{"formula": "Cu", "sg": "Fm-3m", "case": "in compression along [110], other stresses relaxed", "xc": "RPBE", "remark": "past the first instability in r2SCAN", "true compressive stress at 8% compression [GPa]": 19.1, "true compressive stress at 10% compression [GPa]": 27.4, "true compressive stress at 12% compression [GPa]": 37.9, "true compressive stress at 14% compression [GPa]": 50.8, "true compressive stress at 16% compression [GPa]": 66.6, "true compressive stress at 18% compression [GPa]": 85.9}
{"formula": "amorphous In-Ga-Zn oxide (In:Ga:Zn = 4:2:3)", "case": "O atom (bonded to 1 In and 2 Zn; 3.94 Å from the defect) at interstitial H (charge -1; as a hydroxyl; nearest metals Zn at 2.3 Å, Zn at 2.3 Å, Zn at 2.5 Å, In at 2.7 Å and In at 3.1 Å)", "xc": "r2SCAN", "remark": "not checked against measurements; a learned potential made the glass; it may ionize in a larger cell; metals trap two of the electrons, and in HSE06 such forms are almost never as stable as charge +1; without the cell's charged background, about 0.2 eV higher per unit of positive charge; with the core hole its sign may differ", "O 1s binding energy shift without final-state effects, relative to the O average in the defect-free film [eV]": -0.50, "initial-state ΔBE(O 1s) vs. the same atom without the defect [eV]": 0.09}
{"formula": "Ga-Zn-O in the amorphous phase (Ga:Zn at. ratio 1:1)", "case": "Zn atom (with a share of the trapped electrons; neighbours O at 1.99, 2.02 and 2.29 Å; nearest metal Ga at 2.51 Å; 1.57 Å from the defect) at an O vacancy (charge 0; the missing O was bonded to 2 Ga and 1 Zn; nearest metals Zn at 1.6 Å, Ga at 1.6 Å, Ga at 2.7 Å, Zn at 3.7 Å and Ga at 3.7 Å)", "xc": "LAK ΔSCF on r2SCAN geometries", "remark": "not checked against measurements; a learned potential made the glass", "XPS chemical shift ΔEb of the Zn 2p level relative to its mean in the defect-free film [eV]": -0.02}
{"formula": "Dy-substituted GaN in the layered hexagonal phase, kept flat, with Dy at 16.7% cation-site occupancy", "case": "zero external stress, random alloy modelled by one Ga40Dy8N48 SQS", "xc": "r2SCAN", "remark": "not checked against measurements", "a lattice parameter [angstrom]": 3.419, "c-axis lattice parameter [angstrom]": 4.807}
{"formula": "amorphous multicomponent oxide with In, Ga and Zn cations in a mole ratio of 2:1:1", "case": "In atom (neighbours O at 2.10, 2.11, 2.16, 2.17 and 2.22 Å; nearest metal In at 3.15 Å; 2.14 Å from the defect) at an O vacancy (charge +2; the missing O was bonded to 4 In; nearest metals In at 2.1 Å, In at 2.5 Å, In at 2.6 Å, In at 2.7 Å and Zn at 3.6 Å)", "xc": "r2SCAN", "remark": "not checked against measurements; a learned potential made the glass; without the cell's charged background, about 0.2 eV higher per unit of positive charge; with the core hole its sign may differ", "In 1s binding energy shift without final-state effects, relative to the In average in the defect-free film [eV]": 0.58, "initial-state ΔBE(In 1s) vs. the same atom without the defect [eV]": 0.85}
{"formula": "dissociative electron attachment to gas-phase ZnH(OH) yielding H⁻ and Zn(OH)", "xc": "PBE0-D3(BJ)//ωB97X-D3(BJ)", "remark": "not checked against measurements", "thermodynamic threshold energy at 0 K [eV]": 2.74}
{"formula": "Mo(110)-(2×1) with 0.5 ML of O in threefold hollow sites", "case": "C atom (bonded to 3 H and C; one of 2 alike) of intact adsorbed acetone, θ = 0.89 nm⁻²", "xc": "r2SCAN ΔSCF on r2SCAN+rVV10 geometries", "C 1s core-level binding energy relative to EF (calibrated against one experimental peak) [eV]": 285.37}
{"formula": "H-covered Si(001)-2×1, with one Sb atom just under the site", "case": "reaction H* + H* → H2(g) (recombinative desorption) at the two atoms of one dimer (Si-H and Si-H), 2.36 nm² cell", "xc": "HSE06-D3(BJ)//r2SCAN+rVV10", "remark": "r2SCAN+rVV10 missed its lab check on barriers; its electronic state is in doubt", "activation barrier [eV]": 2.21, "reverse reaction barrier relative to the adsorbed product state [eV]": 1.15}